compound; space group; case; functional; remark; formation energy [eV]
Pb₃SnSe₃Te; P4mm, no. 99; neutral Pb vacancy (site 2 of 3), 32 atoms per supercell, pure elements as reference; PET-OMat-S (machine-learned potential); doubtful: it includes the strain energy of another functional's geometry; 1.1
ordered CsNa₀.₅Li₁.₅As; Pm, no. 6; neutral Na-on-As antisite (next to 4 Li and 2 Na), 32 atoms per supercell, pure elements as reference; r2SCAN; -; 4.3